| Formula | Space group | Theory | Net moment [μB per atom] |
|---|---|---|---|
| CuSc$_2$Ti$_6$N$_7$ | P4$_3$32 | r2SCAN meta-GGA | 0.00 |